{"formula": "α-alumina", "sg": "No. 167", "case": "yttrium-on-aluminum substitution adjacent to an yttrium-on-aluminum substitution, charge +1, spin 1/2, about C1 symmetry, nucleus: O with 2 Al at 1.87 to 1.95 Å and 2 Y at 2.13 to 2.24 Å, 2.23 Å from the atom with the most spin", "xc": "r2SCAN on HSE06 geometries", "remark": "in a test radical the isotropic part was over 25% off the all-electron value", "¹⁷O Fermi contact term [MHz]": -65.4, "¹⁷O dipolar hyperfine coupling T (A∥ = a_iso + 2T) [MHz]": -46.9}